Calculated properties

At the r2SCAN+SOC level, Ag1 F6 Ga1 Tl2 in P$\bar{3}$m1 shows a formation energy from the elements of -2.13 eV per atom.
According to SCAN, Pd1 Sb3 Ta2 in P$\bar{4}$m2 has a formation energy from the elements of -0.11 eV per atom.
According to SCAN, Ba2 O1 P2 Pb2 in I4/mmm (remark: doubtful: it includes the strain energy of another functional's geometry) has a formation energy from the elements of -0.98 eV per atom.
According to PET-OMat-S (machine-learned potential), Al3 As3 Ga1 P1 in Cm has a formation energy from the elements of -0.47 eV per atom.
At the PET-OMat-S (machine-learned potential) level, Al2 Ga1 Mn1 in I4/mmm shows a formation energy from the elements of -0.18 eV per atom.
According to r²SCAN, Ni2 Re1 Ti3 in P4/mmm has a formation energy from the elements of -0.42 eV per atom.
According to r2SCAN+D3(BJ)-ATM+SOC, As4 Ga3 In3 Sb2 in P3m1 has a formation energy from the elements of -0.29 eV per atom.
According to SevenNet-l3i5 (machine-learned potential), Ag1 Cl6 Cu1 in R$\bar{3}$ (remark: doubtful: it relaxed to a cell whose proportions differ from the given one's by over 8%) has a formation energy from the elements of -0.21 eV per atom.